{"compound": "VNbO4", "space_group": "I-4m2", "system": "no spin", "method": "PBE", "remark": "doubtful: it includes the strain energy of another functional's geometry", "relative energy vs. FM start [meV per V atom]": 443.0}